1. single gold atom on free-standing graphene with a four-atom vacancy centred on one C with its three neighbours, its 6 edge atoms each bonded to one H: r2SCAN+rVV10 (remark: not checked against measurements; the highest hop lies on one face, not in the crossing) penetration barrier through the sheet from the most stable site 1.28 eV
2. 1T-PtS2 monolayer, free-standing, with adjacent upper-face and lower-face S vacancies at minimum separation and one Ti atom: RPBE on r2SCAN+rVV10 geometries (remark: not checked against measurements; may not be converged; the empty opening is metastable; a lower state that displaces an atom of the sheet isn't counted) penetration barrier through the sheet from the most stable site 0.51 eV
3. 1T-PtSe2 monolayer, free-standing, with adjacent upper-face and lower-face Se vacancies at minimum separation and one Sn atom: RPBE on r2SCAN+rVV10 geometries (remark: not checked against measurements; leaving the opening costs more) penetration barrier through the sheet from the most stable site 1.15 eV
4. Nb single atom on pristine 1T-phase PtS2 monolayer, free-standing: rev-vdW-DF2 on r2SCAN+rVV10 geometries (remark: not checked against measurements; at its deepest site the atom has taken the place of one Pt, which it pushed off) penetration barrier through the sheet from the most stable site 2.18 eV
5. one Mn atom on free-standing monolayer 1T-SnS2 with one S vacancy in the upper face: rev-vdW-DF2 on r2SCAN+rVV10 geometries (remark: not checked against measurements; may not be converged; assumes that the spin changes freely; a lower state that displaces an atom of the sheet isn't counted) penetration barrier through the sheet from the most stable site 1.71 eV
6. Sn adatom on a free-standing 1T-TiS2 monolayer containing a single top-layer S vacancy: r2SCAN+rVV10 (remark: not checked against measurements) penetration barrier through the sheet from the most stable site 3.32 eV
7. single Pb atom on free-standing monolayer 1H-MoTe2 with a single Mo vacancy: HSE06+rVV10 on r2SCAN+rVV10 geometries (remark: not checked against measurements; leaving the opening costs more) penetration barrier through the sheet from the most stable site 1.71 eV